First-principles data

With r²SCAN, we obtain for the Ta-H pair (Ta on Cu's site and interstitial H) in Cu (Fm-3m) (108-site supercell, 4.05 Å apart, sharing 1 host neighbour, H beside 6 Cu) a shortest H-Cu interatomic distance of 1.80 Å.